Simulation summary

compound & symmetry & theory & mean atomic volume [A^3/atom] \\
\hline
Rh4P3Te5 & #146 & r2SCAN & 20 \\
SrAl2GeO6 & #2 & r2SCAN & 12 \\